- AlRe₈TiZr₂ (P3m1): OFR2 (remark: doubtful: it includes the strain energy of another functional's geometry) mixing energy relative to Ti₃Re₈Al and Zr₃Re₈Al in the P3m1 structure -0.687 meV per atom
- AlRe₈Ti₂Zr (P3m1): LDA (remark: doubtful: it includes the strain energy of another functional's geometry) mixing energy relative to Ti₃Re₈Al and Zr₃Re₈Al in the P3m1 structure -3.448 meV per atom